Calculated properties

We ran hybrid DFT (HSE06) on BeZn3STe3 (R3m) and found that its calculated smallest direct gap is 1.622 eV.

We ran M08-HX on zinc-blende cadmium selenide (F-43m) (uniaxial strain ε = -1% along [110]) and found that its calculated smallest direct gap is 3.728 eV. Experiment gives unstrained CdSe (sphalerite, F-43m) a band gap of 1.7 eV (300 K, direct).

We ran DFT (LDA) on ordered Ga0.375Al0.625N (P3m1) and found that its calculated smallest direct gap is 3.188 eV.

When Ba2AuP (Fm-3m) (ε_biax = +1.5% in the (111) plane) is calculated with DFT (PBEsol), the calculated smallest direct gap is 0.781 eV.

We ran GLLB-SC on ordered MgSe0.5Te0.5 (P3m1) (+6.75% shear, axes [0001] and [1-100]) and found that its calculated smallest direct gap is 3.679 eV.

When YSc2InN4 (P4mm) (ε_biax = +0.75% in the (001) plane) is calculated with GW (G₀W₀@r2SCAN), the calculated smallest direct gap is 1.413 eV.

When Li2HgSiSe4 (I-4) is calculated with DFT (PBEsol), the calculated smallest direct gap is 1.971 eV.

We ran PBE0 on TlMgZnBO3Br2 (R3) and found that its calculated smallest direct gap is 5.845 eV, its shear modulus (Hill average) is 13.37 GPa, its Young's modulus (Hill average) is 35.57 GPa, its elastic constant C11 is 87.28 GPa, its elastic constant C12 is 34.07 GPa and its elastic constant C13 is 20.92 GPa.

We ran B1WC on Ba2SrS3 (P-3m1) and found that its calculated smallest direct gap is 3.410 eV.

When B2NP (Pmn21) (at 3 gigapascals) is calculated with DFT (LDA), the calculated smallest direct gap is 0.775 eV.

When CsYCdI6 (P312) is calculated with r2SCAN+SOC, the calculated smallest direct gap is 2.670 eV.

We ran DSH on ZrPtSn (F-43m) (+3% uniaxial deformation along [001], cell otherwise fixed) and found that its calculated smallest direct gap is 1.674 eV.